Computed values

compound & case & theory & remark & result \\
\hline
amorphous 1:4:1 indium-gallium-zinc oxide & Ga atom (bonded to 6 O; to 5 O without the defect; 2.53 Å from the defect) at an O vacancy holding two H (charge +2; as one H on metal and a hydroxyl; the missing O was bonded to 1 In, 1 Ga and 2 Zn; nearest metals Zn at 1.9 Å, Zn at 2.0 Å, Ga at 2.2 Å, In at 2.4 Å and Ga at 3.5 Å) & LAK on r2SCAN geometries & such values missed their lab check; a learned potential made the glass; the structure isn't a minimum in HSE06 & NQCC C_Q for Ga-71 -40.4 MHz \\
amorphous 1:2:1 indium-gallium-zinc oxide & Ga atom (bonded to 4 O at 1.81 to 1.89 Å), defect-free, quenched sample 7 & LAK on r2SCAN geometries & such values missed their lab check; a learned potential made the glass & NQCC C_Q for Ga-71 19.5 MHz \\
amorphous Ga-Zn-O with Ga:Zn = 5:1 & Ga atom (bonded to 4 O at 1.83 to 1.87 Å) (the 3rd highest in coupling of 3 such), defect-free, quenched sample 7 & LAK on r2SCAN geometries & such values missed their lab check; a learned potential made the glass & NQCC C_Q for Ga-71 -11.1 MHz \\
amorphous In-Ga-O with In:Ga = 1:5 & Ga atom (bonded to 5 O at 1.88 to 1.99 Å), defect-free, quenched sample 8 & LAK on r2SCAN geometries & such values missed their lab check; a learned potential made the glass & NQCC C_Q for Ga-71 29.5 MHz \\
amorphous Ga-Zn-O with Ga:Zn = 2:1 & Ga atom (bonded to 4 O; 3.67 Å from the defect) at an O vacancy with one H 2.2 Å away (charge -1; as H on metal; the missing O was bonded to 2 Ga and 1 Zn; the metals nearest to the vacant site are Ga at 1.2 Å, Zn at 1.9 Å, Ga at 2.4 Å, Ga at 2.7 Å and Zn at 3.1 Å) & DFT-r2SCAN & such values missed their lab check; a learned potential made the glass; metals trap two of the electrons & NQCC C_Q for Ga-71 19.1 MHz; quadrupolar asymmetry 0.52 \\
amorphous Ga-Zn-O with Ga:Zn = 1:1 & Ga atom (bonded to 4 O; 2.98 Å from the defect) at interstitial H (charge -1; as H on metal; nearest metals Zn at 1.6 Å, Ga at 1.8 Å, Zn at 2.4 Å, Ga at 3.0 Å and Zn at 3.1 Å) & DFT-r2SCAN & such values missed their lab check; a learned potential made the glass; usually not the lowest form at this charge & NQCC C_Q for Ga-71 13.2 MHz; quadrupolar asymmetry 0.69 \\
amorphous In-Ga oxide (In:Ga = 1:1) & Ga atom (bonded to 4 O; 2.90 Å from the defect) at an O vacancy (charge +2; the missing O was bonded to 1 In and 2 Ga; nearest metals In at 2.4 Å, Ga at 2.9 Å, In at 3.3 Å, Ga at 3.4 Å and Ga at 3.5 Å) & HSE06 on r2SCAN geometries & such values missed their lab check; a learned potential made the glass; includes a lasting rearrangement of the glass & NQCC C_Q for Ga-71 27.3 MHz \\